Crystal & Symmetry & Case & Theory & Remark & Result \\
\hline
Ga4Se3Te & P3m1, #156 & +1.5% strain along [1-100], no Poisson relaxation & PBE+D4 & doubtful: the gap is so narrow that the bands may be inverted & me* 0.07 m_0 \\
S4SnV & Cmmm, #65 & P = 3 GPa & PBEsol & - & maximum first-shell Sn–neighbour separation r_max 2.542 Å; volumetric change -3.143 % \\
Sb2V3 & R-3m, #166 & +2% biaxial strain in (0001), no Poisson relaxation & r2SCAN & - & average nearest-neighbour interatomic distance 2.663 Å; minimum distance from V to its nearest neighbors 2.585 Å; maximum first-shell V–neighbour separation r_max 3.016 Å \\
monoclinic Li2O3Zr & - & - & MACE-MPA-0+D3(BJ) (machine-learned potential) & - & V/N 10.1 Å³ per atom \\
Al4As3P & Pmm2, #25 & +3% (001) biaxial strain & PBEsol & - & lattice parameter a 4.101 Å; lattice parameter b 8.204 Å; c lattice constant 5.438 Å; density 3.300 g/cm^3; average nearest-neighbour interatomic distance 2.441 Å; minimum distance from As to its nearest neighbors 2.475 Å \\
Si4Ti3V & Pm, #6 & - & r2SCAN+rVV10 & - & calculated energy gap 0.00 eV \\
RuCoNi2Si8 & Cmmm & +1.5% biaxial strain in the (001) plane & PBE & - & maximum first-shell Si–neighbour separation r_max 3.027 Å; lattice strain Δd/d0 of the (001) planes -1.569 % \\
layered CoLiO2 & R-3m, #166 & +0.5% [0001] uniaxial strain & PBE & - & lowest optical phonon frequency at Γ (imaginary shown as negative) 218.9 cm-1 \\
Ge3Sn & R3m, #160 & +1% [0001] uniaxial strain & PBE & - & density of states within about 0.2 eV of the Fermi energy 0.085 states/eV per atom; strain energy per atom 0.814 meV/atom; stress along the uniaxial loading direction (positive for tension) 0.979 GPa \\
Cs2MnSnTe4 & Fddd, #70 & +1.2% [010] uniaxial strain & PBE & - & maximum first-shell Cs–neighbour separation r_max 4.212 Å; mean transverse strain ε_trans -0.297 % \\
Ba2O9SrTi3 & Cmmm, #65 & +3% (001) biaxial strain & PBEsol & doubtful & direction-averaged hole mass mh (harmonic mean) 1.183 m_0 \\
NbO8Ti3 & Immm, #71 & - & PET-OMat-S (machine-learned potential) & - & lowest optical phonon frequency at Γ (imaginary shown as negative) 74.45 cm-1 \\
ClOTi & - & ultrathin sheet, +2.4% in-plane biaxial strain & WC & - & density of states within about 0.2 eV of the Fermi energy 0.523 states/eV per atom \\
AlGd2Ho4Ni2 & Immm, #71 & - & PBE+U & - & lattice parameter a 9.224 Å; lattice parameter b 9.619 Å; c lattice constant 10.05 Å \\
NbSSe & - & ultrathin sheet, +0.5% in-plane biaxial strain & PBEsol & - & density of states within about 0.2 eV of the Fermi energy 0.898 states/eV per atom; strain energy per atom 0.562 meV/atom; mean in-plane stress (σxx + σyy)/2 (negative in compression) 0.683 N/m \\
PtSi4Ti & Amm2, #38 & in the unit cell of TiNiSi4 & r2SCAN & - & average nearest-neighbour interatomic distance 2.493 Å; avg. NN distance at the Pt site (10 neighbors) 2.627 Å \\
BiIn2Sb & P4mm, #99 & - & PBE+D3(BJ) & - & bulk modulus 40 GPa \\
Mo5W & P2/m, #10 & -0.5% [100] uniaxial strain & PBEsol & doubtful & strain energy per atom 0.369 meV/atom \\
HfO4Sn & P-42_1m, #113 & - & PBEsol & doubtful: two programs disagree under PBEsol & bulk modulus 208 GPa \\
Cd3SiO & Pm-3m & - & SevenNet-l3i5 (machine-learned potential) & - & V/N 19.0 Å³ per atom \\
HfCrSb2 & P-3m1 & on the lattice of TiCrSb2 & PW91 & - & density of states within about 0.2 eV of the Fermi energy 0.626 states/eV per atom; average Fermi velocity 3.334 10⁵ m/s; spin polarisation in the vicinity of the Fermi level 29.04 %; max. atomic spin moment ms 2.995 μB \\
AlGa5N6 & P3m1, #156 & +2.4% (0001) biaxial strain & PBEsol & - & calculated direct gap Eg,dir 1.891 eV \\
Al5Ta3 & Pmmm, #47 & +4.5% shear, axes [010] and [001] & r2SCAN & - & average nearest-neighbour interatomic distance 2.750 Å; minimum distance from Al to its nearest neighbors 2.721 Å; maximum first-shell Al–neighbour separation r_max 3.061 Å \\
GeRu8Si7 & Cm, #8 & - & PBEsol & - & formation energy from the elements -0.56 eV/atom \\